Simulation summary

With transition-state theory on optB88-vdW//r2SCAN+rVV10, we obtain for the reaction RuCp2 → C10H9Ru* + H* (by C-H scission, with the H going to the surface's N; RuCp2 = bis(cyclopentadienyl)ruthenium) at a full inhibitor layer of ethanol (bound by EtOH → C2H5O* + ½ H2; 6.7 per nm²), less one molecule per cell, on bare (100) face of TiN (at a gas pressure of 10 Pa, in a 1.78 nm² simulation cell) (remark: not checked against measurements; a lower path may exist; with estimated vibrations) a log10 of the reverse rate constant in s⁻¹ at 250 °C of 11.7.

With transition-state theory on ωB97M-V//r2SCAN+rVV10, we obtain for the reaction O-H* + Ru(EtCp)2 → O-Ru(EtCp)* + EtCpH (Ru(EtCp)2 = bis(ethylcyclopentadienyl)ruthenium) on OH-terminated amorphous Al2O3 (7.2 OH nm⁻²) (at a gas pressure of 10 Pa, in a 1.11 nm² simulation cell) (remark: r2SCAN+rVV10 missed its lab check on sticking probabilities; one patch of a glass that a learned potential made; the slab has a lower form) a log10 of the reverse rate constant in s⁻¹ at 250 °C of 8.9 and a log10 of the reaction probability per surface collision at 250 °C of -16.9.